DFT results

Crystal; Space group; Theory; Remark; Heat of formation [eV atom⁻¹]
tetragonal AgIn₄AlSe₈; P4̄2m, tetragonal; r²SCAN; -; -0.70
Cd2Si2AsSb3; C2; r²SCAN; -; -0.03
tetragonal PdCu₄; I4/m, tetragonal; DFT-LDA; -; -0.06
hexagonal Zr₂Al; P6̄2m, hexagonal; PET-MAD-S 1.6 (machine-learned potential); -; -0.21
orthorhombic Hf₄Zr₂TiCrN₄; Imm2, orthorhombic; GGA-PBEsol; -; -1.20
Ga2AlAs3; Pmm2; PET-OMAD-S (machine-learned potential); -; -0.35
monoclinic PbMg₂SeTe₂; Cm, monoclinic; MS2; doubtful: it includes the strain energy of another functional's geometry; -0.76
tetragonal Nb₂TiNi; P4mm, tetragonal; r²SCAN; -; -0.09
Bi3SbTe4I4; P3m1; rVV10; -; -0.50
Ni4HgSb; C2/m; AM05; doubtful: it includes the strain energy of another functional's geometry; 0.03
trigonal Y₂In₃Ga₃Sb₈; P3m1, trigonal; SCAN; doubtful: it includes the strain energy of another functional's geometry; -0.25
MgHgTe2; P3m1; PET-OMAD-S (machine-learned potential); -; -0.47
tetragonal Hf₃PtCu₂; P4/mmm, tetragonal; GGA-PBEsol; -; -0.41
trigonal ZrW₃S₇Se; P3m1, trigonal; DFT-LDA; -; -0.88
trigonal NbPtS₃Se; P3m1, trigonal; DFT-LDA; doubtful: it includes the strain energy of another functional's geometry; -0.56
rhombohedral PbZn₃Se₂Te₂; R3m, rhombohedral; HSE; -; -0.58
cubic TaAgCu₄; F4̄3m, cubic; r²SCAN; -; 0.11
Al4Sb3As; Pm-3m; HSE; -; -0.01
tetragonal MoVC; I4̄2d, tetragonal; GGA-PBEsol; -; -0.28
rhombohedral ZnZrO₃; R3c, rhombohedral; GGA-PBEsol; -; -2.60
cubic Ni₂ZnSb; Fm3̄m, cubic; MACE-MPA-0 (machine-learned potential); -; -0.10
orthorhombic YScCu₂Si₂; Imm2, orthorhombic; PET-OMat-S (machine-learned potential); -; -0.63
orthorhombic TiMoCN; Pmm2, orthorhombic; r²SCAN+SOC; -; -0.65
monoclinic HfZrBr₈; P2, monoclinic; rVV10; -; -1.69
rhombohedral BaLa₂Pt₃Sn₃; R32, rhombohedral; r²SCAN; -; -0.98
hexagonal BaSr₂BPO₃; P6₃mc, hexagonal; r²SCAN+D3(BJ); -; -2.59
monoclinic Ba₂MgAl₂As₄; C2/m, monoclinic; r²SCAN; -; -1.00
cubic LiRh₂In; Fm3̄m, cubic; RPA@r²SCAN; -; -0.30
MoW2Mn6Pt3; C2/m; MACE-MPA-0 (machine-learned potential); -; -0.18
Ti2NbAl3; Cmmm; HSE; -; -0.45
rhombohedral YSc₂AlN₄; R3m, rhombohedral; GGA-PBEsol; -; -1.72
hexagonal TaRu₃Co₂; P6̄m2, hexagonal; AM05; -; 0.19